DFT results

Compound, Space group, Theory, Result, expt.
Mn₂FeCo₃AlSi, "Pmm2, orthorhombic", r²SCAN, crystal density 7.26 g/cm3; decomposition energy (negative if stable) 60 meV per atom; cohesive energy 4.53 eV per atom; D(EF) 0.50 per eV per atom, -
C₂₀H₅₆Br, "Cmm2, orthorhombic", r2SCAN+rVV10, crystal density 0.79 g/cm3; decomposition energy (negative if stable) 50 meV per atom; cohesive energy 3.90 eV per atom; D(EF) 0.03 per eV per atom, -
Sr₃MgSi₂O₈ (tristrontium magnesium disilicate), "C2/c, monoclinic", r²SCAN, crystal density 4.37 g/cm3; decomposition energy (negative if stable) -7 meV per atom; cohesive energy 6.06 eV per atom, -
Ga₂CN, "P4̄m2, tetragonal", r²SCAN, crystal density 5.76 g/cm3; decomposition energy (negative if stable) 478 meV per atom; cohesive energy 4.37 eV per atom; D(EF) 0.23 per eV per atom, -
CaLaO2, I41/amd, r²SCAN, crystal density 5.62 g/cm3; decomposition energy (negative if stable) 120 meV per atom; cohesive energy 5.95 eV per atom; D(EF) 0.31 per eV per atom, -
molybdenum trioxide-II, "P2₁/m, monoclinic", r2SCAN+D4, crystal density 4.76 g/cm3; decomposition energy (negative if stable) 26 meV per atom, MoO3 (Pnma): density = 4.7 g/cm³ (298 K)
K₂HfReO₆, "R3̄m, rhombohedral", r2SCAN+rVV10, crystal density 6.32 g/cm3; decomposition energy (negative if stable) 114 meV per atom; cohesive energy 5.81 eV per atom; D(EF) 0.15 per eV per atom, -
Ba₂InNbO₆ (barium indium niobate), "P4mm, tetragonal", r2SCAN+rVV10, crystal density 6.71 g/cm3; decomposition energy (negative if stable) 19 meV per atom; cohesive energy 6.06 eV per atom, -